DFT results

O at the coincidence interface of Ru(0001) with β-Si3N4(0001), most stable site, one solute atom per 1.58 nm², matched at 25:3 surface cells, rotated by 30°, Si3N4 strained by 2.6% and 2.6% by r2SCAN (remark: an idealized interface, with no sites tried inside the Si3N4) => Hirshfeld magnetic moment of the O solute 0.00 μB